According to r2SCAN, a neutral vacancy on the Ce sublattice in stetindite (CeSiO4) (Ce-rich limit) has a formation energy of 18.7 eV. According to r2SCAN, a neutral vacancy on the Se sublattice in ordered Na1.5Li0.5WMo2Se4 (P-1, no. 2) (Se-rich limit) has a formation energy of 3.5 eV. According to r2SCAN+rVV10, a neutral vacancy on the S sublattice in Sb3Te2S (P-3m1, no. 164) (S-rich limit) has a formation energy of 1.9 eV. According to r2SCAN, a neutral vacancy on the N sublattice in CaNi6InN2 (Fm-3m, no. 225) (N-rich limit) has a formation energy of 0.8 eV. According to r2SCAN+rVV10, a neutral Tl vacancy in LiTlBr4 (P21/c) (Tl-rich) has a formation energy of 3.5 eV. According to r2SCAN, a neutral vacancy on the N sublattice in Lu3Hf2N5 (R-3m, no. 166) (N-rich limit) has a formation energy of 4.5 eV. At the r2SCAN+rVV10 level, a neutral vacancy on the Se sublattice in Ca3LaAsSe3 (I-43m, no. 217) (Se-rich limit) shows a formation energy of 5.0 eV. According to r2SCAN, a neutral vacancy on the N sublattice in Li6ThZr2N6 (P-31m, no. 162) (N-rich limit) has a formation energy of 4.4 eV.